DFT results

r2SCAN+SOC gives LuB2C in Pbam (r2SCAN structure, axes c < a < b) a specific Sharvin conductance, (001) plane of 0.522 ×10¹⁵ S/m², a specific Sharvin conductance, (100) plane of 0.374 ×10¹⁵ S/m², a specific Sharvin conductance, (010) plane of 0.300 ×10¹⁵ S/m², a specific Sharvin conductance, (110) plane of 0.370 ×10¹⁵ S/m², a specific Sharvin conductance, (101) plane of 0.488 ×10¹⁵ S/m² and a specific Sharvin conductance, (011) plane of 0.479 ×10¹⁵ S/m².